{"compound": "HfZrAu2Al2", "space_group": "Amm2", "method": "HSEsol", "remark": "doubtful: the cell and its end members may not have kept one structure", "alloy formation enthalpy from the P-6m2 parent compounds ZrAuAl and HfAuAl [meV/atom]": -24.79}